First-principles data

SG4 gives CaAu$_2$Al (R$\bar{3}$m) a DOS within ~0.2 eV of E$_F$ of 0.455 states/eV per atom and a mean magnitude of the group velocity on the Fermi surface of 7.903 10⁵ m/s.

HSE06 predicts that La$_3$Bi$_2$S (P$\bar{3}$m1) has a DOS within ~0.4 eV of E$_F$ of 0.293 states/eV per atom.

r2SCAN+D3(BJ) gives a sheet of TiGeTe6 (C2/m) (2 layers) a theoretical minimum direct band gap of 0.521 eV.

PBEsol predicts that a TaRu$_2$In(110) slab (Fm$\bar{3}$m) (4.5-Å-thick slab) has an E$_{surf}$ of 2.14 J/m2.